With r²SCAN, we obtain for BaGe2 (P-3m1) a volume-normalised absorption cross-section of a small spherical particle in water over 400–700 nm of 11 μm²/μm³ and a volume-normalised absorption cross-section of a small spherical particle in water over 700–1350 nm of 3.5 μm²/μm³.
With r²SCAN, we obtain for Ga2Ba2Ge2As (C2/m, monoclinic) a volume-normalised absorption cross-section of a small spherical particle in water over 400–700 nm of 15 μm²/μm³ and a volume-normalised absorption cross-section of a small spherical particle in water over 700–1350 nm of 5.5 μm²/μm³.
With r²SCAN, we obtain for IrSr3Ge3 (Cmcm, orthorhombic) a volume-normalised absorption cross-section of a small spherical particle in water over 400–700 nm of 16 μm²/μm³ and a volume-normalised absorption cross-section of a small spherical particle in water over 700–1350 nm of 5.0 μm²/μm³.
With r²SCAN+U, we obtain for Mn2LaBaO5 (P4/mmm, tetragonal) a volume-normalised absorption cross-section of a small spherical particle in water over 400–700 nm of 2.4 μm²/μm³ and a volume-normalised absorption cross-section of a small spherical particle in water over 700–1350 nm of 18 μm²/μm³.
Calculations on Zn6PtPd (P4/mmm, tetragonal) with r²SCAN yield a volume-normalised absorption cross-section of a small spherical particle in water over 400–700 nm of 24 μm²/μm³ and a volume-normalised absorption cross-section of a small spherical particle in water over 700–1350 nm of 1.6 μm²/μm³.
Calculations on Pd2Sr3Si4 (C2/m, monoclinic) with r²SCAN yield a volume-normalised absorption cross-section of a small spherical particle in water over 400–700 nm of 20 μm²/μm³ and a volume-normalised absorption cross-section of a small spherical particle in water over 700–1350 nm of 6.3 μm²/μm³.
Calculations on ordered ZnGa1.5Al0.5 (Cmmm, orthorhombic) with r²SCAN yield a volume-normalised absorption cross-section of a small spherical particle in water over 400–700 nm of 3.6 μm²/μm³ and a volume-normalised absorption cross-section of a small spherical particle in water over 700–1350 nm of 1.0 μm²/μm³.
With r²SCAN, we obtain for Zn2PuP2 (P-3m1, trigonal) a volume-normalised absorption cross-section of a small spherical particle in water over 400–700 nm of 7.9 μm²/μm³ and a volume-normalised absorption cross-section of a small spherical particle in water over 700–1350 nm of 7.4 μm²/μm³.
Calculations on Pd15Zn4Sb (P4/mmm) with r²SCAN yield a volume-normalised absorption cross-section of a small spherical particle in water over 400–700 nm of 16 μm²/μm³ and a volume-normalised absorption cross-section of a small spherical particle in water over 700–1350 nm of 4.7 μm²/μm³.
Calculations on Cu5Pd4Rh (P4/mmm, tetragonal) with r²SCAN yield a volume-normalised absorption cross-section of a small spherical particle in water over 400–700 nm of 17 μm²/μm³ and a volume-normalised absorption cross-section of a small spherical particle in water over 700–1350 nm of 5.0 μm²/μm³.
Calculations on CoTmGe2 (Cmcm, orthorhombic) with r²SCAN yield a volume-normalised absorption cross-section of a small spherical particle in water over 400–700 nm of 15 μm²/μm³ and a volume-normalised absorption cross-section of a small spherical particle in water over 700–1350 nm of 8.1 μm²/μm³.
Calculations on NbTiCP (P63mc, hexagonal) with r²SCAN yield a volume-normalised absorption cross-section of a small spherical particle in water over 400–700 nm of 13 μm²/μm³ and a volume-normalised absorption cross-section of a small spherical particle in water over 700–1350 nm of 4.9 μm²/μm³.